Simulation summary

orthorhombic Ca-Pt-Al compound CaPtAl [Pnma], DFT-r2SCAN optimised structure, b$_0$ < a$_0$ < c$_0$ / HSE06 + Boltzmann transport with a constant mean free path (remark: the same calculation in r2SCAN missed its lab check; the mean Hall coefficient's sign depends on the scattering that is assumed; so anisotropic that a polycrystal's value can lie far from the mean) / ordinary Hall coefficient R$_0$ at 295 K in a weak field parallel to a (negative for electron-like carriers): 0.533 ×10⁻¹⁰ m³/C / low-field ordinary Hall constant at 295 K for a field applied along the b direction (positive if hole-like): -3.78 ×10⁻¹⁰ m³/C / low-field ordinary Hall coefficient R$_H$ at 295 K for B ∥ c: 1.83 ×10⁻¹⁰ m³/C / directionally averaged low-field Hall coefficient R$_0$ at T = 295 K: -0.474 ×10⁻¹⁰ m³/C
La11Ni4In9 [Cmmm], r2SCAN structure, axes c < a < b / LAK + Boltzmann transport with a constant mean free path (remark: the same calculation in r2SCAN missed its lab check; the mean Hall coefficient's sign depends on the scattering that is assumed; may not be converged; so anisotropic that a polycrystal's value can lie far from the mean) / ordinary Hall coefficient R$_0$ at 295 K in a weak field parallel to a (negative for electron-like carriers): -0.792 ×10⁻¹⁰ m³/C / low-field ordinary Hall constant at 295 K for a field applied along the b direction (positive if hole-like): -3.34 ×10⁻¹⁰ m³/C / low-field ordinary Hall coefficient R$_H$ at 295 K for B ∥ c: 18.4 ×10⁻¹⁰ m³/C / directionally averaged low-field Hall coefficient R$_0$ at T = 295 K: 4.77 ×10⁻¹⁰ m³/C